HSE predicts that Ba4CoTa10O30 (space group Imm2) has a theoretical band gap of 3.9 eV. r²SCAN+rVV10 gives Fr4ZnP2 (space group R-3m) a hole mass (in the ab plane) of 1.1 m_e and a hole mass (along c) of 1.2 m_e. r²SCAN predicts that Ca2MgCu4 (space group I4/mcm) has a states at the Fermi level of 0.37 per eV per atom. r²SCAN predicts that Zr6ZnC4 (space group Cmcm) has a reflectance (450 nm) of 42 %, a reflectance (550 nm) of 41 %, a reflectance (633 nm) of 42 % and a reflectance (650 nm) of 43 %. r²SCAN gives Rh3Ir7 (space group C2/m) a states at Fermi level with spin-orbit coupling of 0.98 per eV per atom and a cohesive energy with spin-orbit coupling of 6.08 eV/atom. HSE predicts that Mg5Sn2Si2 (space group Cmce) has a theoretical band gap of 0.0 eV. r²SCAN predicts that Sc2HfNi4Ge4 (space group Immm) (remark: metallic, and in good metals electrons carry most of the heat) has a bulk over shear modulus of 1.70, a longitudinal sound speed of 5.74 km/s, a transverse sound speed of 3.30 km/s, a mean sound speed of 3.66 km/s, a Debye temperature of 444 K and a minimum lattice thermal conductivity of 1.1 W/(m K). r²SCAN predicts that Ba4ZnAl3 (space group Pmm2) has a shear modulus of 11.3 GPa, a Young's modulus of 29.1 GPa, a Poisson ratio of 0.29, a density of 3.91 g/cm³, a hydrostatic bulk modulus of 23.2 GPa and a universal anisotropy index of 2.6.